crystal	symmetry	method	formation enthalpy [eV atom⁻¹]
Sr$_{3}$LaMnCrO$_{8}$	Amm2, #38	r²SCAN+U	-2.97
LiBe4Zn	F-43m	r²SCAN	-0.02
LaTi$_{2}$PtAl$_{5}$	P4mm, #99	r²SCAN	-0.67
ordered Hg$_{0.25}$Cd$_{0.75}$Te	P-43m, #215	r²SCAN+rVV10	-0.42
Hg$_{2}$PCl$_{2}$	C2/m, #12	r²SCAN+rVV10	-0.63
BiCd$_{2}$I$_{7}$	C2, #5	r²SCAN+rVV10	-0.56
ZrGa2	Fd-3m	r²SCAN	-0.55
Zn$_{4}$MnS$_{5}$	P3m1, #156	r²SCAN	-1.00